DFT results

BrCoSe (Pmmn, orthorhombic) by r²SCAN => theoretical band gap 0.0 eV
Fe4Co3 (I4/mmm) by DFT-LDA => theoretical band gap 0.0 eV